Simulation summary

compound & system & functional & remark & result \\
\hline
unsupported 8-cation-layer (011) slab cleaved from ferroelectric o-Hf0.5Zr0.5O2 (Pca21) & polar axis c, Hf and Zr in alternate planes, with 1 × (3 O replaced by 2 N) on each face per 37 Å² cell & one-shot HSE06 on r²SCAN+rVV10 orbitals and geometries & not checked against measurements; the k-mesh can miss a band edge & E_vac − E_CBM(bulk) at the positive polar face 1.37 eV; EA (bulk band edge, negative polar face) 1.95 eV \\
unsupported 8-cation-layer (011) slab cleaved from ferroelectric o-ZrO2 (Pca21) & polar axis ∥ c, 3 O_ads (peroxide)/38 Å² on each face & r²SCAN+rVV10 & not checked against measurements; the k-mesh can miss a band edge & E_vac − E_CBM(bulk) at the positive polar face 3.56 eV; EA (bulk band edge, negative polar face) 4.39 eV \\
unsupported 8-cation-layer (101) slab cleaved from ferroelectric o-HfO2 (Pca21) & polarization along c, 1 F⁻ adsorbed on the positive surface and 1 O replaced by F on the negative surface per 36 Å² cell & one-shot HSE06 on r²SCAN+rVV10 orbitals and geometries & not checked against measurements; the k-mesh can miss a band edge & E_vac − E_CBM(bulk) at the positive polar face 1.68 eV; EA (bulk band edge, negative polar face) 2.29 eV \\
isolated TiO2(001) slab of 6 cation layers cleaved from bulk anatase (I41/amd) & 2×2 slab, coverage of 6 HF per 57 Å² on each face & one-shot HSE06 on r²SCAN+rVV10 orbitals and geometries & not checked against measurements; some molecules are loosely bound and turn easily; sensitive to the arrangement of H; one-shot gaps come out too wide in this compound; the k-mesh can miss a band edge & electron affinity measured from the bulk EC to the mean of the two surface vacuum levels 4.50 eV \\
(10-10) slab in vacuum with 6 cation layers cleaved from bulk wurtzite ZnO (space group P6_3mc) & 2×1 slab, coverage of 5 H2O per 34 Å² on each face & r²SCAN+rVV10 & not checked against measurements; some molecules are loosely bound and turn easily; sensitive to the arrangement of H; the k-mesh can miss a band edge & electron affinity measured from the bulk EC to the mean of the two surface vacuum levels 5.14 eV \\